Simulation summary

wurtzite ZnO [P63mc], Si on Zn's site next to a vacancy of Zn, charge +1, spin 1/2, about C1 symmetry, nucleus: Zn with 4 O at 1.97 to 1.98 Å, 3.56 Å from the atom with the most spin / DD-PBE0 on HSE06 geometries (remark: the sign means little, as η is near 1) / quadrupole coupling eQVzz/h of ⁶⁷Zn: -1.60 MHz